DFT results

KCdInCl6 (P312)
functional: PBEsol
ε(0): 6.7

zinc-blende AlSb
functional: r2SCAN
ε(0): 11.5
experimental value: static permittivity 11 (300 K)